First-principles data

Calculations on Mg<sub>3</sub>TeO<sub>6</sub> (No. 206) with r2SCAN with the gap of HSE06, with independent particles yield a largest principal refractive index in the long-wavelength limit of 1.77 and a single-oscillator energy E<sub>0</sub> of 10.7 eV.

With phonons at Γ and the response to a field (r2SCAN), we obtain for CuP<sub>2</sub> (No. 14) (temperature: 600, bands: hse06, carriers: holes, doping: 19) a DC dielectric constant specified in the AMSET settings of 14.9 and an effective polar optical phonon energy of 23 meV.

With r²SCAN, we obtain for Ti6Os5Hg (P4/mmm) a r2SCAN square-wire resistivity ρ (w = 8 nm, T = 300 K) of 55.3 micro-ohm cm.

Calculations on zircon-type YAsO4 (I41/amd) with r²SCAN yield a magnetic moment per atom of 0.0 μ_B/atom.

Calculations on KHg<sub>2</sub>NbMo<sub>2</sub>Te<sub>3</sub>Se<sub>3</sub> (No. 157) with r2SCAN+rVV10 (remark: with spin-orbit coupling) yield a decomposition energy (negative if stable) of 63 meV/atom.

Calculations on TiRhPt<sub>6</sub>BeSi (No. 65) with r²SCAN yield a V/N of 14 Å³/atom.

With the bands' velocities (r2SCAN, with PBEsol's spin-orbit correction), we obtain for TlPt<sub>3</sub>O<sub>6</sub> (No. 65) (spin-orbit: if heavy) a r²SCAN intraband plasma frequency with spin-orbit coupling correction, if any of 2.14 eV.

With Boltzmann equation in PET-MAD, on a structure that the potential relaxed and DFT didn't, we obtain for LiYF<sub>4</sub> (No. 88) (temperature: 300, grain: 20) a directionally averaged lattice contribution to the thermal conductivity at room temperature (MLFF + BTE) of 5.38 W m⁻¹ K⁻¹, a lattice thermal conductivity (LTC) along the highest-LTC direction, MLFF-based BTE, 300 K of 6.30 W m⁻¹ K⁻¹, a smallest principal value of the MLIP-based BTE lattice thermal conductivity tensor at room temperature of 4.92 W m⁻¹ K⁻¹, a κ<sub>L</sub>,max/κ<sub>L</sub>,min at room temperature (MLIP, BTE) of 1.28, an average lattice thermal conductivity without isotope scattering at room temperature from the Boltzmann transport equation with a machine-learned interatomic potential of 5.40 W m⁻¹ K⁻¹ and an average fractional linewidth Γ/ω at room temperature from the phonon BTE with an ML potential of 2.10 %. Experimentally, it has a thermal conductivity of 6.3 W/(m K) (single crystal, 300 K).